Measurements on undoped SnO2 (P42/mnm) find a band gap of 3.6 eV (bulk). When Te substituting for Sn in rutile SnO2 (P42/mnm) (1 in 8) is calculated with HSE06, the calculated width of the largest electronic gap close to E$_{F}$ is 1.753 eV and the calculated energy gap between occupied and unoccupied states is 1.753 eV.
We ran r2SCAN+D3(BJ)-ATM on Ag$_{2}$SiAs$_{2}$ (I-42d, tetragonal) and found that its m$_{e}$* is 0.22 m₀.
When a neutral Mn-on-Te antisite in MnCu3Te4 (P-43m) (32-atom cell) is calculated with HSE06, the net magnetic moment of the simulation cell (spin only) is 15.86 μ_B and the largest local magnetic moment (spin contribution) is 4.540 μ_B.
We ran optB88-vdW on $\mathrm{O_{C}}$ (site 2 of 5) in 15R-silicon carbide (R3m, rhombohedral) (site fraction 1/35) (remark: doubtful: it includes the strain energy of another functional's geometry) and found that its energy of substitution is -0.05 eV.